[LDA] CoSnSb2 [R3m, rhombohedral]: density of states N(E) averaged over approximately EF ± 0.2 eV = 0.819 states/eV per atom, average vF = 4.247 10⁵ m/s